Computed values

Within r2SCAN+rVV10 with HSE06 band edges, a substitutional O impurity at the P site (OP) in Ba₂CaAl₂P₄ [C2/m, No. 12] (4i site at (0.47, 0, 0.25), under the growth conditions most favorable for the defect) is found to have a formation energy with Fermi level at valence band top (charge +1) of 0.11 eV and a formation energy with Fermi level at valence band top (charge 0) of 1.10 eV.
The (100) surface of TiRhIrZn [F-43m] (ending in half a plane of TiZn over RhIr) was studied in r²SCAN, where its tensile surface stress averaged over directions equals 4.3 N/m.
Sr₂CuGa [R3m, No. 160] was studied in r2SCAN+rVV10, where its calculated layer band gap equals 0.00 eV.
Within r2SCAN with HSE06 band edges, interstitial H in MgSn(BO3)2 [R-3] (in the growth that favours it most) is found to have a formation energy with Fermi level at valence band top (charge +1) of -1.85 eV, a formation energy with Fermi level at valence band top (charge 0) of 3.03 eV and a formation energy with Fermi level at valence band top (charge -1) of 7.08 eV.